compound & space group & functional & magnitude of C_Q(Ni) [MHz] & maximum nickel nuclear quadrupole resonance (NQR) frequency [MHz] & V_zz at the P nucleus [×10²¹ V/m²] & EFG asymmetry (P) \\
\hline
MgNiP & Pnma & r2SCAN & 12.7 & 6.41 & 0.69 & 0.30 \\